Calculated properties

r²SCAN predicts that orthorhombic Mn<sub>5</sub>Fe in Cmmm has a calculated E<sub>gap</sub> of 0.0 eV.
r²SCAN+rVV10 predicts that triclinic SiAsS in P-1 has a calculated E<sub>gap</sub> of 1.5 eV.
TASK gives cubic Ho<sub>2</sub>Ge<sub>2</sub>O<sub>7</sub> (remark: 4f levels left out) a calculated E<sub>gap</sub> of 5.1 eV.
HSE06 gives monoclinic FeIrO<sub>4</sub> in P2/c a calculated E<sub>gap</sub> of 0.0 eV.
HSE06 predicts that triclinic Li<sub>5</sub>NbO<sub>5</sub> in P-1 has a calculated E<sub>gap</sub> of 5.5 eV.
HSE06 gives tetragonal Cd<sub>2</sub>SnSiP<sub>4</sub> in I-4 a calculated E<sub>gap</sub> of 2.0 eV.
HSE06 gives Mg2NbN3 in P21/c a calculated E<sub>gap</sub> of 2.3 eV.
r²SCAN predicts that tetragonal Zr<sub>3</sub>Tc<sub>2</sub>Ga in P4/mmm has a calculated E<sub>gap</sub> of 0.0 eV.